At the r2SCAN on HSE06 geometries level, silicon incorporated on the zirconium sublattice neighboring yttrium incorporated on the zirconium sublattice (Si_Zr–Y_Zr) in monoclinic ZrO₂ (charge 0, spin 1/2, about C1 symmetry, nucleus: Zr with 7 O at 2.05 to 2.22 Å, 2.19 Å from the atom with the most spin) (remark: a lower, rearranged state exists; the sign means little, as η is near 1) shows a CQ(⁹¹Zr) of -29.3 MHz. According to PBEsol on HSE06 geometries, aluminum incorporated on the hafnium sublattice neighboring gallium incorporated on the hafnium sublattice (Al_Hf–Ga_Hf) in HfZrO₄ in Pc (polar orthorhombic phase, Hf and Zr in alternate (001) planes, charge -1, spin 1/2, about C1 symmetry, nucleus: Zr with 7 O at 2.02 to 2.31 Å, 2.22 Å from the atom with the most spin) (remark: this charge is never the stable one; the sign means little, as η is near 1) has a CQ(⁹¹Zr) of -31.1 MHz. At the DD-PBE0 on HSE06 geometries level, interstitial hydrogen neighboring interstitial hydrogen (Hᵢ–Hᵢ) in ZrSiO₄ in I4₁/amd (charge -1, spin 1/2, about C1 symmetry, nucleus: Zr with 8 O at 2.19 to 2.33 Å and 1 H at 2.31 Å, with the most spin) (remark: not checked against measurements; this charge is never the stable one) shows a CQ(⁹¹Zr) of -49.0 MHz. According to hybrid DFT (HSE06), oxygen incorporated on the nitrogen sublattice neighboring zirconium incorporated on the aluminum sublattice (O_N–Zr_Al) in wurtzite AlN (charge -1, spin 1/2, about Cs symmetry, nucleus: Zr with 1 O at 2.11 Å and 4 N at 2.11 to 2.80 Å, part of the defect and with the most spin) (remark: not checked against measurements) has a CQ(⁹¹Zr) of 25.9 MHz and a quadrupole asymmetry parameter of 0.02. At the hybrid DFT (HSE06) level, zirconium incorporated on the yttrium sublattice (Zr_Y) in cubic Y₂O₃ in Ia3̄ (charge 0, spin 1/2, on the Y site with 6 O at a mean 2.28 Å, about C3 symmetry, nucleus: Zr with 6 O at 2.17 to 2.25 Å, part of the defect and with the most spin) (remark: not checked against measurements) shows a CQ(⁹¹Zr) of -28.7 MHz and a quadrupole asymmetry parameter of 0.00. According to hybrid DFT (HSE06), niobium incorporated on the hafnium sublattice neighboring zirconium incorporated on the hafnium sublattice (Nb_Hf–Zr_Hf) in monoclinic HfO₂ (charge 0, spin 1/2, about C1 symmetry, nucleus: Zr with 7 O at 2.04 to 2.27 Å, part of the defect, 3.92 Å from the atom with the most spin) (remark: not checked against measurements) has a CQ(⁹¹Zr) of -23.0 MHz and a quadrupole asymmetry parameter of 0.23. According to DD-PBE0 on HSE06 geometries, zirconium incorporated on the magnesium sublattice (Zr_Mg) in rock-salt MgO (charge 0, spin 1, about D4h symmetry, nucleus: Zr with 6 O at 2.21 to 2.28 Å, part of the defect and with the most spin) (remark: not checked against measurements) has a CQ(⁹¹Zr) of 20.0 MHz. According to DD-PBE0 on HSE06 geometries, calcium incorporated on the aluminum sublattice neighboring zirconium incorporated on the aluminum sublattice (Ca_Al–Zr_Al) in corundum (Al₂O₃) (charge +1, spin 1/2, about C1 symmetry, nucleus: Zr with 6 O at 2.01 to 2.09 Å, part of the defect, 5.37 Å from the atom with the most spin) has a CQ(⁹¹Zr) of -27.6 MHz and a site spin magnetisation (Voronoi-cell integration) of 0.000 electrons.